First-principles data

Formula & Space group & System & Functional & Remark & Result \\
\hline
rhombohedral Ge3Si11 & No. 160 & uniaxial strain ε = -1% along [0001] & PBEsol & doubtful: the gap is so narrow that the bands may be inverted & directionally averaged hole effective mass (harmonic mean) 0.194 m_e \\
monoclinic In2GaSe3 & No. 12 & - & LDA & - & directionally averaged hole effective mass (harmonic mean) 0.230 m_e; Hill-averaged shear modulus GH 19.53 GPa; Hill-averaged Young's modulus 48.99 GPa \\
β-NaS & - & (0001) in-plane biaxial strain of +3%, no out-of-plane cell relaxation & r2SCAN & doubtful & directionally averaged hole effective mass (harmonic mean) 1.086 m_e \\
tetragonal MgSn5O6 & No. 99 & +0.75% equibiaxial strain in (001) & vdW-DF-cx & - & directionally averaged hole effective mass (harmonic mean) 1.543 m_e \\
tetragonal Rb3Ca2Cl7 & No. 139 & +2% equibiaxial strain in (110) & LDA & - & directionally averaged hole effective mass (harmonic mean) 2.174 m_e \\
CuP2 & P21/c & +0.8% uniaxial strain along [010] & LDA & doubtful & directionally averaged hole effective mass (harmonic mean) 0.444 m_e \\
rhombohedral MnCl3 & No. 146 & - & r²SCAN+rVV10 & doubtful: the gap is so narrow that the bands may be inverted & directionally averaged hole effective mass (harmonic mean) 4.580 m_e \\
rhombohedral TiSi6C7 & No. 160 & - & PBEsol & - & directionally averaged hole effective mass (harmonic mean) 0.813 m_e \\